r²SCAN+U run on NiAgF3 (space group Cmcm) (remark: without LO-TO splitting) finished: highest-frequency Γ mode without LO–TO splitting = 492 cm^-1